Simulation summary

Compound; Symmetry; System; Theory; Remark; Electron band mass [m₀]
FrAg2CuSe2; C2/m; -; mBJ; -; 0.54
RbKSrCr2O8; R3m; +3% biaxial strain in the (0001) plane; r²SCAN; -; 3.09
p-chloranil (C₆Cl₄O₂); -; +0.75% biaxial strain in the (001) plane; rVV10; doubtful; 3.61
ordered AcY₂O₄I₀.₅Br₀.₅; I4/mmm; -; r²SCAN; -; 0.87
Sn2BiNbO6; R3; +1.5% uniaxial strain along [11-20]; HSE06; doubtful; 1.02
ordered MgSn₀.₇₅Ge₀.₂₅As₂; P1; -; GGA-PBEsol; -; 0.06
LiSc₂BiO₆; R3; -; HSE06; -; 0.76
POF; P21; +3.6% uniaxial strain along [001]; SG4; doubtful: the cell may not be fully relaxed; 1.52
Pb4SnSe2Te3; Imm2; -; r²SCAN; -; 0.15
ordered Zn₀.₇₅Hg₀.₂₅Se; Fmm2; Amm2 order; r²SCAN; -; 0.09
ordered Mg₀.₅Hg₀.₅S₀.₇₅Se₀.₂₅; R3m; -; r²SCAN; -; 0.12
Al₅GaP₅As; P1; -; r2SCAN+D4+SOC; -; 0.32
ordered Cs₀.₅Na₀.₅Br; P4/nmm; on the lattice of CsAgBr2; r²SCAN; -; 0.36
C₄H₅NO₃; P2₁2₁2₁; at 3 GPa; rVV10; doubtful; 5.28
beta-tetrathiafulvalene (C₆H₄S₄); -; -; HSE12; doubtful; 2.33
lanthanum yttriate; P2/c; -; GGA-PBEsol; -; 1.81
Mg2AuInS4; I-42m; +2% biaxial strain in the (001) plane; GGA-PBEsol; -; 0.16
YInCl₆; C2/c; -; vdW-DF-cx; -; 1.08
Ba₃CdO₄; Amm2; -; r²SCAN; -; 0.28
Cu₂BiSbS₂F₄; Amm2; -; r²SCAN; -; 0.46
spinel-type dilithium molybdate; -; -; r²SCAN; -; 2.34
1T-HfSe2; P-3m1; -; optB88-vdW; -; 0.48
Zr₂N₂Te; Immm; -; r²SCAN; doubtful; 0.40
C6H8B2O4; P-1; -; r2SCAN+D4; -; 1.74